DFT results

Task: estimate the LC-ωPBE-D3(BJ)/SMD//B3LYP-D4 result for the aqueous GeH2(OH)-TeGeH3 + HF reaction (Ge–Te cleavage, GeTe cluster model) (3 additional explicit waters, etchant concentration 1 mol/L, associative mechanism, alternative to the lowest-energy path located) (remark: this method missed its lab check).
Answer: activation free energy at 25 °C (largest rise from the reactants or any earlier minimum) 65.3 kJ mol⁻¹